{"formula": "monoclinic Pb₅S₂SeTe₂ (010)", "sg": "C2/m, no. 12", "case": "8.7 Å film", "xc": "HISS", "electron affinity [eV]": 3.40}
{"formula": "IrSbS", "sg": "Pca21", "case": "(100) surface, 6.0 Å film", "xc": "GGA-PBEsol", "electron affinity [eV]": 4.52}
{"formula": "ZrSn4S10", "sg": "C2/m", "case": "sheet, 2 layers", "xc": "DFT-LDA", "electron affinity [eV]": 5.97}
{"formula": "monoclinic SnZrO₄ (001)", "sg": "C2/c, no. 15", "case": "7.6 Å film", "xc": "r2SCAN meta-GGA", "electron affinity [eV]": 3.67}
{"formula": "rhombohedral Bi₂CaLi₂Na₂ (11-20)", "sg": "R-3m, no. 166", "case": "9.9 Å film", "xc": "r2SCAN meta-GGA", "electron affinity [eV]": 2.82}
{"formula": "monoclinic AgYCaS₃ (100)", "sg": "P2₁/m, no. 11", "case": "7.3 Å film", "xc": "r2SCAN meta-GGA", "electron affinity [eV]": 4.00}
{"formula": "ErVO4", "sg": "I41/a", "case": "(001) surface, 11.0 Å film", "xc": "GGA-PBEsol", "remark": "doubtful: the run may have ended in a false, metastable or unconverged electronic or spin state", "electron affinity [eV]": 6.35}
{"formula": "tetragonal GdRbTe₄ (100)", "sg": "P4/nbm, no. 125", "case": "13.5 Å film", "xc": "HSE06 hybrid DFT", "electron affinity [eV]": 3.45}